ωB97M-V//ωB97X-D3(BJ) gives the gas-phase dissociative electron attachment e⁻ + Ti(GeH3)(NMe2)3 → Ti(NMe2)3 + GeH3⁻ (remark: not checked against measurements) a 0 K thermochemical threshold energy of 0.73 eV.

PBE0-D3(BJ)//ωB97X-D3(BJ) gives dissociative electron attachment to SeHN(SiMe3)2 in the gas phase yielding the SeH⁻ anion and the neutral •N(SiMe3)2 radical (hmds: bis(trimethylsilyl)amido) (remark: not checked against measurements) a 0 K thermochemical threshold energy of 0.42 eV.

B2GP-PLYP-D3(BJ)//ωB97X-D3(BJ) gives the gas-phase dissociative ionization e⁻ + Pt(CO)2(py) → Pt(CO)(py)⁺ + CO + 2 e⁻ (py: pyridine) (remark: not checked against measurements) a 0 K thermochemical threshold energy of 8.36 eV.

B2GP-PLYP-D3(BJ)//ωB97X-D3(BJ) predicts that OAc⁻ formation from gaseous Co(OAc)3 by electron-induced ion-pair dissociation, leaving Co(OAc)2⁺ (remark: not checked against measurements; an electronic state is unsure) has a 0 K thermochemical threshold energy of 7.54 eV.

B2GP-PLYP-D3(BJ)//ωB97X-D3(BJ) gives the gas-phase ion-pair formation e⁻ + Hf(NH2)2(NMe2) → Hf(NH2)2⁻ + NMe2⁺ (rearranged) + e⁻ (remark: not checked against measurements) a 0 K thermochemical threshold energy of 9.52 eV.

PBE0-D3(BJ)//ωB97X-D3(BJ) predicts that the gas-phase dissociative electron attachment e⁻ + MnCp(CO)2(CNMe) → MnCp(CO)(CNMe)⁻ + CO (CNMe: methyl isocyanide) (remark: not checked against measurements; the double hybrid and the other functionals disagree) has a 0 K thermochemical threshold energy of 0.96 eV.

ωB97M-V//ωB97X-D3(BJ) gives the gas-phase ion-pair formation e⁻ + Ru(acac)2(cod) → Ru(acac)(cod)⁺ + acac⁻ + e⁻ (acac: acetylacetonato, cod: 1,5-cyclooctadiene) (remark: not checked against measurements) a 0 K thermochemical threshold energy of 6.76 eV.

r²SCAN-D4//ωB97X-D3(BJ) predicts that the gas-phase dissociative electron attachment e⁻ + Te(OiPr)2 → Te(OiPr)⁻ + OiPr (remark: not checked against measurements) has a 0 K thermochemical threshold energy of 0.48 eV.